Simulation summary

Within r²SCAN+rVV10, Ca2MnI6 [R-3] (remark: doubtful) is found to have a mh* (harmonic average over directions) of 2.780 m₀.
Within HSE06 hybrid DFT, a neutral S-on-Sn antisite (next to 4 S and 2 Se) in TiSn3S6Se2 [C2] (24-atom cell) is found to have a calculated maximum gap around the Fermi energy of 1.117 eV and a calculated energy gap between occupied and unoccupied states of 1.117 eV.
Neutral interstitial Rb (Rb_i) in Cs3RbBr4 [I4/mmm, No. 139] (calculated in a cell of 32 atoms) was studied in HSE06+SOC (remark: doubtful: the cells may be in different spin or electronic states, so their differences needn't come from the stated change), where its calculated maximum gap around the Fermi energy equals 4.900 eV.
The (100) surface of K2MnI5 [I4mm, No. 107] (4.2 Å slab) was studied in vdW-DF (remark: doubtful: it includes the strain energy of another functional's geometry), where its surface energy per unit area equals 0.2 J/m2.